Simulation summary

Crystal & Symmetry & Case & Functional & Remark & Result \\
\hline
Ga₄YBN₆ & No. 156 & - & LDA & - & calculated energy band gap 1.63 eV \\
SnZrSrPbO₆ & No. 123 & on the lattice of BaSrZrSnO6 & HSE06@PBE & - & calculated Eg (direct) 3.839 eV \\
Zn₂Cd₂S₃Se & No. 156 & +3% biaxial strain in the (0001) plane & PET-OMAD-S (machine-learned potential) & - & volume 23.5 Å3/atom \\
TiZrBa₂O₆ & No. 225 & +2% biaxial strain in the (001) plane, other dimensions held & rigid-ion Morse (force field) & without LO-TO splitting & maximum zone-center phonon frequency (no LO-TO splitting) 801 cm^-1 \\